Calculated properties

Task: estimate the r2SCAN meta-GGA result for the (100) surface of GdPtSb (F-43m) (ending in half a plane of Pt over GdSb).
Answer: work function φ 3.7 eV

Q: What does r2SCAN+rVV10 with HSE06 band edges give for an I vacancy (VI) in orthorhombic Na2PbI4 (Cmmm, No. 65) (Wyckoff position 4g (0.24, 0, 0)) (remark: further charges may be stable)?
A: The E(+/0) - E_VBM is 2.14 eV, the E_CBM - E(+/0) is 1.42 eV, the E(0/−) - E_VBM is 2.48 eV and the E_CBM - E(0/−) is 1.08 eV.